First-principles data

Within r²SCAN+rVV10, La5Zn3P3O5Br2 (R-3m) is found to have a magnetic moment per atom of 0.0 Bohr magnetons per atom.
Be2Si3CN4 (P-4m2) was studied in HSE06 hybrid DFT, where its calculated band gap E_g equals 3.1 eV.
YCu2ScTe2Se2 (P3m1) was studied in HSE06 hybrid DFT, where its calculated smallest direct gap equals 1.82 eV and its ρ_calc equals 5.52 g/cm³.
Within HSE06 hybrid DFT, MgAl2ZrN4 (R-3m) is found to have a calculated smallest direct gap of 3.10 eV and a calculated band gap including spin-orbit coupling of 2.70 eV.
HgNb8P4Se8 (P-6m2) (no spin) was studied in r²SCAN+rVV10, where its volume equals 21 Å³/atom.
Within r²SCAN+rVV10, the (010) surface of Cs4Bi2O5 (P-1) (remark: perhaps lowered by a distortion) is found to have a specific surface energy of 0.3 J m⁻².
YCoGe2 (Cmcm) was studied in r2SCAN meta-GGA, where its ρ_calc equals 6.95 g/cm³, its energy relative to competing phases equals 7 meV/atom, its atomisation energy per atom equals 4.76 eV per atom and its DOS at the Fermi level equals 0.43 per eV per atom.
Ti2V2Mo6ZnGe3C8 (Cm) was studied in r2SCAN meta-GGA, where its volume equals 12 Å³/atom.
Within r2SCAN meta-GGA, interstitial Cu in BaGeO3 (P212121) is found to have a ΔV on adding one Cu atom of 19.5 Å3 and a net cell magnetic moment change ΔM for one added Cu atom of 0.00 μ_B.
Within r²SCAN+rVV10, bilayer ruthenate Ca3Ru2O7 is found to have a ΔH_f of -2.3 eV per atom.
Within r²SCAN+rVV10, In2Ga3O6(AsO4) (P-3) is found to have a modulus of elasticity in shear of 56 GPa and a modulus of elasticity in tension of 145 GPa.
Li5Ag5Sc6In4O20 (C2/m) was studied in r2SCAN meta-GGA, where its calculated smallest direct gap equals 2.52 eV.
the (100) TaNi4IrAuTe2 surface (C2/m) was studied in r2SCAN meta-GGA, where its r²SCAN adsorption energy E_ads of molecularly adsorbed H2O equals -0.25 eV.
Within revTPSS, TmPtAs (P-6m2) is found to have a ρ_calc of 12.73 g/cm³ and a DOS at the Fermi level of 0.38 per eV per atom.
Ta24InSe7 (P4mm) was studied in r²SCAN+rVV10, where its ρ_calc equals 14.06 g/cm³, its energy relative to competing phases equals 22 meV/atom, its atomisation energy per atom equals 7.27 eV per atom and its DOS at the Fermi level equals 0.56 per eV per atom.
Within DFT (PBEsol), Nb9Rh26Pd9 (Cm) is found to have a B_0 of 263 GPa.